Calculations on the recoil ejection of HfF from the surface of (001) face of monoclinic HfO2, reconstructed while bare and then modified by replacing O with 2 F at 5.7 per nm² (HfF kicked collectively along the outward normal, 3 Hf–O + 3 Hf–F bonds to the surface, Hf depth 1.69 Å below the top atom, cell area 1.06 nm², 0 K) with r2SCAN molecular dynamics (remark: not checked against measurements) yield a residual outward E_trans of escaped HfF4 (est., E_recoil = 13.7 eV) of 2.14 eV, a residual outward E_trans of escaped HfF4 (est., E_recoil = 17.68 eV) of 6.93 eV and a residual outward E_trans of escaped HfF4 (est., E_recoil = 29.47 eV) of 17.64 eV.